First-principles data

Calculations on a (010) thin film of TiTaO4 (approximately 11 Å thick, indexed in the ordered unit cell, with Se on the outermost O sites) with DFT-PBEsol yield a mean distance to the nearest neighbour of 2.001 Å, a height between the outermost atoms of 11.72 Å and a distance from a replaced site to the nearest atom of the rest of the film of 2.368 Å. With DFT-PBEsol, we obtain for a (110) film of Ag3Al7 (about 12 Å thick ({551} on the underlying cubic axes), with In for the outermost Al) a mean distance to the nearest neighbour of 2.745 Å, a height between the outermost atoms of 11.53 Å and a distance from a replaced site to the nearest atom of the rest of the film of 2.924 Å. Calculations on the (1 0 0) Pd7BiTe2 surface (space group I4/mmm, #139) (4.3 Å thick film) with DFT-r2SCAN yield a mean distance to the nearest neighbour of 2.614 Å, a distance between the film's outermost nuclei of 2.743 Å and a shortest distance between two atoms of 2.521 Å. Calculations on the (0001) Pt2AuTe3 surface (space group P-3m1, #164) (15.3 Å thick film) with DFT-r2SCAN yield a mean distance to the nearest neighbour of 2.661 Å, a distance between the film's outermost nuclei of 13.30 Å and a shortest distance between two atoms of 2.611 Å.